Computed values

compound	space group	theory	E<sub>f</sub> [eV/atom]
K<sub>2</sub>MgSiS<sub>4</sub>	#5	HSEsol	-1.28